{"compound": "ordered CoGe0.25Si0.75", "space_group": "#146", "system": "P = 16 GPa", "method": "GFN1-xTB (tight binding)", "remark": "without LO-TO splitting", "highest Γ-point phonon frequency [cm⁻¹]": 485}
{"compound": "vacancy-ordered double perovskite cesium tin(IV) iodide", "system": "uniaxial strain ∥ [001]: +2%", "method": "DFT (LDA)", "remark": "without LO-TO splitting", "highest Γ-point phonon frequency [cm⁻¹]": 164}